DFT results

the dissociation (CH3)3CNH2* → CH3C(CH2)(CH3)NH2* + H* on the Mo(110) surface precovered with 1.1 toluene molecules per nm² (lateral cell area: 1.75 nm²) was studied in RPBE//rev-vdW-DF2 (remark: any barrier to entering the layer is left out), where its energy of the transition state relative to the gas-phase reactant equals 0.79 eV.
the reaction Rh(EtCp)(cod)* → Rh(cyclo[CCH2CH2CHCHCH2CH2CH])(EtCp)* + H* on Rh(100) (cod: 1,5-cyclooctadiene) was studied in r2SCAN+rVV10//rev-vdW-DF2 (remark: the same calculation in rev-vdW-DF2 missed its lab check; the path may rise further; only an estimate, as no saddle converged; further bonds break past the saddle), where its energy of the transition state relative to the gas-phase reactant equals -2.33 eV.